Simulation summary

| formula | symmetry | theory | proportion of the positive part of the thermal expansion coefficient α at room temperature cancelled by phonons with Grüneisen parameter γ < 0, from the r2SCAN functional [%] | direction-averaged CLTE at room temperature (full QHA with r2SCAN) [ppm/K] |
|---|---|---|---|---|
| MnNbPd6 | P4/mmm | r2SCAN meta-GGA | 0.00 | 12.2 |
| La6Ni6P17 | I-43m | r2SCAN meta-GGA | 0.00 | 8.7 |
| Fe5Pd7 | C2/m | r2SCAN meta-GGA | 0.00 | 13.8 |
| B8LiTa3 | P6/mmm | r2SCAN meta-GGA | 0.00 | 7.9 |